First-principles data

With r²SCAN, we obtain for Mo₂NbZr₃N₆ (space group Cm) an energy of formation of -1.23 eV per atom. Calculations on LiTlBr2 (space group P4/mmm) with LAK (remark: doubtful: it includes the strain energy of another functional's geometry) yield an energy of formation of -1.33 eV per atom. With GGA-PBEsol, we obtain for TiSnN₂ (space group R3̄m) an energy of formation of -0.60 eV per atom. Calculations on Al₂CuCo (space group P4/mmm) with GGA-PBE yield an energy of formation of -0.41 eV per atom. With PW91, we obtain for SnIn₇Au₄ (space group P4̄3m) an energy of formation of -0.24 eV per atom. Calculations on Zn₄Mn (space group Im3̄m) with SevenNet-0 (machine-learned potential) (remark: not the ground state) yield an energy of formation of 0.14 eV per atom. Calculations on ScSb₅O₁₂ (space group R3̄m) with MACE-MPA-0 (machine-learned potential) yield an energy of formation of -1.74 eV per atom. Calculations on KH2PO3S (space group Cm) with SevenNet-l3i5+D3(BJ) (machine-learned potential) yield an energy of formation of -1.58 eV per atom. With GGA-PBE, we obtain for GaInO₃ (space group R3c) an energy of formation of -1.60 eV per atom. With GGA-PBEsol, we obtain for ZrHfSn₂O₆ (space group P4/mmm) an energy of formation of -2.43 eV per atom. With SevenNet-0 (machine-learned potential), we obtain for GeNbO₃ (space group Amm2) an energy of formation of -1.80 eV per atom. Calculations on AlB₇P₈ (space group P6̄m2) with PET-MAD-S 1.6 (machine-learned potential) (remark: doubtful: it includes the strain energy of another functional's geometry) yield an energy of formation of 0.05 eV per atom. Calculations on GeTi3O8 (space group P3) with GGA-PBE (remark: doubtful: it includes the strain energy of another functional's geometry) yield an energy of formation of -2.67 eV per atom. Calculations on SnSiO4 (space group I41md) with PBE+D3(BJ) (remark: doubtful: it includes the strain energy of another functional's geometry) yield an energy of formation of -2.00 eV per atom. Calculations on ZnHgSnTe₃ (space group Cm) with MACE-MPA-0+D3(BJ) (machine-learned potential) yield an energy of formation of -0.14 eV per atom. With GGA-PBE, we obtain for Nb₂ZrHfN₄ (space group P2/m) (remark: doubtful: it includes the strain energy of another functional's geometry) an energy of formation of -1.37 eV per atom.